Relaxed structures from a DFT study of a Si vacancy near the interface of nitrided SiO2 on the polar faces of 4H-SiC

They can include metastable forms and reference structures, such as a clean host or a free molecule. Learned potentials proposed many of the starting structures, and made any amorphous part.

A periodic cell (C83H3N13O62Si121, net moment 2 μB), relaxed in HSE06:
282
Lattice="11.0972 0 0 -0.4268 11.089 0 -0.4669 -0.38 26.8402" pbc="T T T"
C 7.994 0.7 0.556
C 2.038 2.064 0.731
C 3.292 7.291 0.704
C 0.21 7.943 0.669
C 10.136 2.94 0.817
C 6.338 6.516 0.765
C 1.219 5.06 0.883
N 8.373 8.783 0.884
N 5.409 9.564 0.889
N 10.553 10.975 0.893
N 5.014 1.376 0.951
N 7.101 3.606 0.997
N 4.199 4.284 1.001
N 9.25 5.821 1.027
N 2.458 10.25 0.962
Si 9.739 1.132 1.317
Si 5.028 7.854 1.306
Si 1.994 8.55 1.341
Si 10.05 9.287 1.269
Si 7.109 10.003 1.264
Si 1.583 0.325 1.37
Si 6.69 1.899 1.371
Si 3.767 2.588 1.388
Si 0.771 3.334 1.444
Si 2.95 5.517 1.445
Si 8.049 7.076 1.413
Si 4.146 10.757 1.386
Si 8.781 4.133 1.453
Si 5.848 4.776 1.459
Si -0.159 6.252 1.476
C 9.696 1.127 3.219
C 4.992 7.774 3.218
C 1.99 8.499 3.236
C 10.132 9.236 3.159
C 7.14 10.022 3.191
C 1.582 0.378 3.26
C 6.722 1.849 3.26
C 3.72 2.588 3.281
C 0.751 3.339 3.31
C 8.839 4.082 3.318
C 5.864 4.827 3.323
C 2.885 5.566 3.31
C -0.119 6.296 3.327
C 7.982 7.058 3.288
C 4.152 10.73 3.27
Si 8.863 10.467 3.824
Si 6.295 0.131 3.892
Si 3.292 0.862 3.904
Si 0.307 1.608 3.893
Si 8.423 2.339 3.903
Si 5.439 3.083 3.914
Si 2.46 3.83 3.927
Si 10.551 4.573 3.934
Si 7.569 5.329 3.933
Si 4.587 6.062 3.92
Si 1.591 6.79 3.917
Si 9.695 7.564 3.89
Si 6.699 8.296 3.869
Si 3.701 9.006 3.877
Si 0.701 9.735 3.858
C 6.331 0.107 5.794
C 3.282 0.84 5.795
C 0.312 1.627 5.783
C 8.449 2.301 5.797
C 5.452 3.08 5.8
C 2.456 3.836 5.807
C 10.547 4.622 5.812
C 7.595 5.34 5.811
C 4.583 6.061 5.803
C 1.586 6.796 5.803
C 9.733 7.76 5.797
C 6.678 8.275 5.775
C 3.66 9.009 5.784
C 0.51 9.687 5.779
C 9.003 10.326 5.753
C 10.115 9.263 6.04
Si 1.538 0.344 6.399
Si 9.745 1.033 6.398
Si 6.734 1.838 6.423
Si 3.729 2.589 6.415
Si 0.737 3.364 6.413
Si 8.853 4.069 6.409
Si 5.868 4.829 6.426
Si 2.874 5.569 6.419
Si -0.14 6.391 6.414
Si 8.006 7.099 6.418
Si 4.968 7.787 6.422
Si 1.922 8.527 6.427
Si 7.212 9.953 6.409
Si 4.161 10.714 6.416
C 1.62 0.389 8.275
C 9.74 1.023 8.281
C 6.735 1.839 8.311
C 3.748 2.608 8.29
C 0.735 3.362 8.292
C 8.84 4.06 8.278
C 5.847 4.812 8.31
C 2.866 5.578 8.294
C -0.169 6.389 8.287
C 7.958 7.011 8.307
C 4.969 7.782 8.311
C 1.924 8.548 8.321
C 7.216 9.951 8.306
C 4.173 10.719 8.31
Si 8.025 0.597 8.939
Si 5.015 1.364 8.937
Si 2.046 2.102 8.881
Si 10.111 2.804 8.862
Si 7.138 3.58 8.933
Si 4.14 4.335 8.943
Si 1.141 5.148 8.883
Si 9.26 5.793 8.924
Si 6.251 6.54 8.939
Si 5.459 9.481 8.945
Si 2.445 10.246 8.948
Si 3.24 7.304 8.951
Si 0.131 8.171 8.984
Si 8.479 8.678 8.992
Si -0.445 10.937 8.997
C 2.047 2.08 10.742
C 10.085 2.834 10.709
C 1.152 5.128 10.743
C 7.997 0.632 10.835
C 4.997 1.373 10.83
C 7.137 3.6 10.826
C 9.264 5.804 10.828
C 6.269 6.55 10.835
C 5.421 9.489 10.843
C -0.098 -0.083 10.886
C 4.142 4.34 10.851
C 3.264 7.288 10.856
C 0.253 8.048 10.881
C 8.414 8.78 10.872
C 2.426 10.243 10.861
Si 0.731 3.347 11.133
Si 9.712 1.154 11.449
Si 6.704 1.875 11.437
Si 8.864 4.066 11.431
Si 7.984 7.045 11.445
Si 1.601 0.411 11.517
Si 3.706 2.61 11.455
Si 5.862 4.827 11.473
Si 2.836 5.555 11.481
Si -0.134 6.293 11.484
Si 4.979 7.758 11.485
Si 1.972 8.514 11.482
Si 10.111 9.298 11.521
Si 7.119 10.004 11.465
Si 4.144 10.733 11.457
C 0.732 3.339 12.857
C 9.724 1.182 13.345
C 6.683 1.892 13.307
C 8.902 4.057 13.35
C 7.994 7.063 13.307
C 7.106 10.019 13.349
C 4.135 10.72 13.348
C 3.687 2.622 13.364
C 5.904 4.839 13.388
C 2.819 5.513 13.418
C -0.135 6.263 13.438
C 4.962 7.729 13.407
C 1.96 8.497 13.369
C 10.104 9.327 13.416
C 1.594 0.429 13.499
Si 6.252 0.171 13.946
Si 0.358 1.853 13.889
Si 8.403 2.368 13.926
Si 2.208 3.747 13.873
Si -0.375 4.392 13.887
Si 7.663 5.336 13.923
Si 3.678 8.991 13.922
Si 3.336 0.9 14.003
Si 5.419 3.136 13.985
Si 4.547 5.968 14.047
Si 9.672 7.59 13.964
Si 6.692 8.27 13.968
Si 8.796 10.568 13.96
Si 1.561 6.742 14.076
Si 0.717 9.755 14.077
C 0.735 3.314 15.172
H 6.7 8.26 15.448
O 7.964 5.454 15.535
O 3.483 8.945 15.545
O 3.639 0.983 15.625
O 8.38 2.208 15.565
O 8.54 10.757 15.591
N 6.294 0.427 15.687
N 5.37 3.116 15.746
O 4.544 5.681 15.688
N 9.506 7.78 15.676
N 0.739 9.434 15.819
N 1.629 6.802 15.856
Si 7.912 0.774 16.193
Si 5.053 1.481 16.287
H 0.72 3.286 16.259
Si 2.131 8.442 16.285
Si 8.993 6.322 16.431
Si 5.009 4.505 16.729
O 10.364 5.449 16.698
Si -0.614 8.779 16.699
Si 0.613 6.263 17.174
O 6.12 5.187 17.704
O 0.034 7.688 17.722
O 7.902 0.888 17.771
O 3.924 3.94 17.837
O 8.226 6.77 17.75
O 2.589 8.434 17.812
O 9.787 9.701 17.829
O 4.902 1.529 17.902
Si 6.88 6.35 18.523
O 1.159 5.662 18.602
O 5.968 7.676 18.7
O 0.28 0.668 18.833
Si 3.997 2.595 18.752
O 2.516 1.993 18.96
Si 10.016 10.483 19.218
Si 7.62 0.385 19.268
Si 2.466 8.86 19.348
O 6.029 10.341 19.313
O 2.066 10.425 19.37
Si 1.723 0.748 19.567
Si 5.535 8.842 19.738
O 8.999 -0.249 19.77
O 7.446 5.803 19.926
Si 0.686 6.38 20.019
O 3.945 8.782 19.978
O 7.412 1.723 20.142
O 10.148 6.205 20.122
O 1.43 7.842 20.079
O 4.62 2.793 20.221
O -0.377 9.834 20.566
Si 8.809 5.509 20.747
O 8.926 3.881 20.854
O 6.213 8.467 21.146
O 1.425 0.879 21.167
Si 7.916 2.703 21.337
O 1.201 5.669 21.386
Si 5.128 2.612 21.74
Si 0.213 10.697 21.83
O 6.545 3.383 21.89
O 5.441 1.076 22.17
O 8.568 6.113 22.216
O 7.624 10.414 22.16
O 8.64 1.836 22.5
Si 6.621 9.208 22.503
O 10.532 0.074 22.775
O 3.993 3.119 22.753
O 1.262 9.934 22.801
Si 8.974 0.334 23.003
Si 1.297 5.776 22.99
O 5.343 9.821 23.268
O 7.351 8.15 23.433
Si 5.295 0.241 23.547
O 1.842 4.365 23.523
Si 7.737 6.599 23.489
O 2.338 6.915 23.459
O 6.405 5.703 23.686
O -0.094 6.103 23.733
O 3.736 0.212 23.884
Si 3.19 3.664 24.032
Si 2.039 10.364 24.162
O 8.621 0.016 24.568
O 4.585 7.32 24.677
O 6.148 0.874 24.791
O 4.198 4.687 24.773
Si 5.293 5.868 24.834
O 8.649 6.532 24.802
Si 2.99 7.524 24.795
O 2.555 9.054 24.927
O 1.522 0.144 25.135
O 2.652 2.546 25.07
Si 10.134 6.042 25.094
O -0.041 2.168 25.231
O 8.285 2.363 25.366
Si 7.609 0.866 25.521
O 9.984 4.469 25.482
Si 1.437 1.663 25.693
Si 9.744 2.912 25.84
O 2.555 6.715 26.14
O -0.276 7.128 26.121
O 6.099 5.876 26.225
H 0.793 4.685 26.634

A periodic cell (C83H3N13O62Si121, charge +1, net moment 1 μB), relaxed in HSE06:
282
Lattice="11.0972 0 0 -0.4268 11.089 0 -0.4669 -0.38 26.8402" pbc="T T T"
C 7.975 0.719 0.556
C 2.014 2.07 0.747
C 3.269 7.311 0.723
C 0.184 7.967 0.733
C 10.115 2.957 0.825
C 6.33 6.536 0.783
N 4.99 1.391 0.95
C 1.196 5.081 0.91
N 8.359 8.81 0.935
N 5.394 9.586 0.904
N 10.524 10.987 0.943
N 7.083 3.628 0.996
N 4.181 4.299 1.012
N 2.431 10.261 0.982
N 9.236 5.847 1.053
Si 9.71 1.155 1.315
Si 5.013 7.87 1.306
Si 10.02 9.317 1.343
Si 7.088 10.033 1.262
Si 1.561 0.332 1.398
Si 6.665 1.922 1.357
Si 3.744 2.602 1.388
Si 0.751 3.347 1.449
Si 8.042 7.097 1.449
Si 1.971 8.567 1.375
Si 4.12 10.775 1.385
Si 8.761 4.157 1.451
Si 5.83 4.795 1.461
Si 2.933 5.533 1.454
Si -0.179 6.272 1.517
C 9.659 1.172 3.236
C 6.69 1.878 3.249
C 4.981 7.791 3.223
C 7.097 10.058 3.215
C 1.55 0.371 3.301
C 3.696 2.598 3.283
C 0.73 3.348 3.317
C 8.818 4.114 3.317
C 5.851 4.848 3.326
C 2.874 5.577 3.321
C 7.988 7.09 3.334
C 1.958 8.517 3.279
C 10.076 9.291 3.29
C 4.117 10.747 3.269
C -0.14 6.322 3.372
Si 8.783 10.551 3.833
Si 6.24 0.172 3.88
Si 3.261 0.875 3.911
Si 0.286 1.617 3.896
Si 8.376 2.39 3.889
Si 5.409 3.109 3.909
Si 2.442 3.838 3.928
Si 10.534 4.581 3.942
Si 7.554 5.356 3.941
Si 4.577 6.077 3.921
Si 1.585 6.794 3.939
Si 6.687 8.317 3.874
Si 3.689 9.019 3.883
Si 9.696 7.598 3.994
Si 0.667 9.732 3.96
C 6.249 0.172 5.775
C 3.244 0.845 5.8
C 0.256 1.567 5.779
C 8.377 2.371 5.776
C 5.416 3.11 5.795
C 2.435 3.822 5.806
C 10.544 4.575 5.815
C 7.585 5.372 5.816
C 4.592 6.077 5.804
C 1.604 6.775 5.82
C 6.729 8.327 5.776
C 3.702 9.008 5.785
C 9.79 7.703 5.913
C 0.57 9.626 5.897
Si 1.525 0.313 6.425
Si 9.634 1.138 6.367
Si 6.679 1.887 6.424
Si 3.708 2.588 6.418
Si 0.723 3.326 6.414
Si 8.834 4.105 6.415
Si 5.865 4.845 6.429
Si 2.888 5.552 6.426
Si -0.102 6.307 6.439
Si 8.033 7.107 6.447
Si 4.998 7.796 6.427
Si 7.068 10.044 6.4
Si 4.114 10.726 6.423
Si 2.005 8.485 6.455
C 10.433 8.954 6.598
C 10.188 9.19 8.123
C 9.684 1.053 8.227
C 1.596 0.346 8.281
C 6.709 1.857 8.302
C 3.739 2.589 8.289
C 0.744 3.311 8.283
C 8.836 4.072 8.275
C 5.861 4.815 8.309
C 2.896 5.544 8.297
C -0.111 6.279 8.298
C 7.998 7.031 8.315
C 5.013 7.769 8.306
C 2.034 8.487 8.334
C 7.167 9.997 8.262
C 4.152 10.717 8.308
Si 10.104 2.815 8.843
Si 7.989 0.624 8.927
Si 5.003 1.357 8.941
Si 2.044 2.058 8.885
Si 7.139 3.585 8.937
Si 1.183 5.071 8.893
Si 9.288 5.786 8.935
Si 6.29 6.537 8.945
Si 0.326 7.985 8.95
Si 8.468 8.755 8.876
Si 5.434 9.482 8.934
Si -0.528 10.925 8.87
Si 4.159 4.312 8.95
Si 3.311 7.258 8.964
Si 2.445 10.214 8.959
C 2.059 2.046 10.738
C 10.098 2.805 10.687
C 1.184 5.086 10.745
C -0.1 -0.136 10.785
C 7.999 0.62 10.808
C 5.005 1.351 10.825
C 7.152 3.583 10.82
C 9.29 5.779 10.824
C 6.293 6.531 10.83
C 0.297 7.996 10.849
C 8.45 8.77 10.778
C 5.438 9.47 10.825
C 4.163 4.311 10.851
C 3.3 7.25 10.86
C 2.441 10.209 10.857
Si 0.746 3.312 11.132
Si 9.725 1.114 11.409
Si 6.711 1.859 11.432
Si 8.881 4.041 11.426
Si 8.013 7.036 11.412
Si 7.145 9.983 11.429
Si 1.6 0.371 11.483
Si 3.717 2.584 11.459
Si 5.881 4.808 11.475
Si 2.861 5.521 11.492
Si -0.103 6.254 11.486
Si 5.006 7.735 11.488
Si 2.003 8.474 11.482
Si 10.138 9.258 11.46
Si 4.158 10.71 11.454
C 0.744 3.31 12.853
C 9.744 1.149 13.304
C 6.698 1.869 13.293
C 8.919 4.031 13.336
C 8.018 7.05 13.274
C 7.127 9.993 13.312
C 4.153 10.693 13.337
C 3.701 2.596 13.359
C 5.922 4.817 13.381
C 2.838 5.484 13.422
C -0.113 6.233 13.432
C 4.985 7.707 13.402
C 1.982 8.465 13.36
C 10.127 9.297 13.363
C 1.603 0.398 13.467
Si 6.271 0.146 13.93
Si 0.371 1.82 13.873
Si 8.424 2.338 13.903
Si 2.221 3.716 13.873
Si -0.36 4.363 13.886
Si 7.684 5.32 13.904
Si 9.694 7.569 13.944
Si 6.718 8.25 13.95
Si 3.697 8.965 13.919
Si 8.817 10.537 13.925
Si 3.349 0.872 13.989
Si 5.437 3.114 13.982
Si 4.568 5.945 14.047
Si 1.58 6.714 14.082
Si 0.732 9.725 14.054
C 0.744 3.276 15.166
H 6.737 8.252 15.429
O 8.412 2.173 15.537
O 7.982 5.449 15.511
O 3.495 8.924 15.538
O 3.656 0.955 15.609
O 8.56 10.726 15.554
N 6.315 0.403 15.669
N 5.389 3.093 15.739
O 4.568 5.661 15.682
N 9.519 7.771 15.652
N 0.747 9.415 15.794
N 1.642 6.783 15.856
Si 7.937 0.744 16.173
Si 5.069 1.456 16.28
H 0.728 3.247 16.253
Si 2.139 8.427 16.278
Si 9.006 6.315 16.418
Si 5.031 4.486 16.727
O 10.376 5.439 16.686
Si -0.607 8.772 16.684
Si 0.62 6.252 17.179
O 7.926 0.866 17.75
O 6.139 5.172 17.7
O 8.233 6.763 17.732
O 0.037 7.681 17.707
O 3.939 3.923 17.826
O 2.588 8.428 17.804
O 9.797 9.698 17.812
O 4.911 1.512 17.893
Si 6.888 6.349 18.513
O 1.155 5.659 18.613
Si 4 2.578 18.742
O 5.973 7.675 18.681
O 0.276 0.664 18.827
O 2.516 1.981 18.934
Si 10.018 10.474 19.209
Si 7.625 0.376 19.251
Si 2.467 8.857 19.341
O 6.027 10.34 19.289
O 2.065 10.42 19.358
Si 1.722 0.742 19.555
Si 5.537 8.841 19.718
O 8.996 -0.27 19.76
O 7.449 5.823 19.926
Si 0.682 6.384 20.031
O 3.948 8.777 19.964
O 7.419 1.718 20.121
O 10.144 6.215 20.127
O 1.431 7.842 20.076
O 4.601 2.782 20.22
O -0.376 9.832 20.561
Si 8.807 5.512 20.747
O 8.921 3.884 20.837
O 6.215 8.476 21.13
O 1.432 0.876 21.157
Si 7.911 2.706 21.316
O 1.183 5.691 21.415
Si 5.119 2.619 21.738
Si 0.21 10.701 21.822
O 6.539 3.387 21.867
O 5.434 1.084 22.169
O 8.567 6.095 22.229
O 7.614 10.426 22.16
O 8.628 1.847 22.492
Si 6.612 9.215 22.489
O 10.528 0.088 22.762
O 4.001 3.135 22.771
O 1.25 9.941 22.81
Si 8.971 0.347 22.992
Si 1.298 5.797 23.016
O 5.332 9.823 23.259
O 7.342 8.156 23.419
Si 5.283 0.243 23.54
O 1.844 4.383 23.543
Si 7.731 6.607 23.488
O 2.354 6.927 23.477
O 6.394 5.718 23.705
O -0.075 6.138 23.792
O 3.727 0.224 23.888
Si 3.192 3.678 24.047
Si 2.029 10.377 24.165
O 8.626 0.039 24.566
O 6.138 0.875 24.79
O 4.195 4.699 24.806
O 8.638 6.557 24.808
O 4.578 7.333 24.751
Si 2.982 7.543 24.819
Si 5.293 5.879 24.861
O 2.549 9.074 24.943
O 1.512 0.158 25.144
O 2.645 2.563 25.092
Si 10.118 6.076 25.127
O -0.052 2.193 25.245
O 8.27 2.384 25.373
Si 7.601 0.883 25.504
O 9.967 4.499 25.515
Si 1.426 1.675 25.696
Si 9.729 2.935 25.842
O 2.506 6.747 26.165
O -0.337 7.174 26.182
O 6.117 5.884 26.25
H 0.758 4.718 26.661
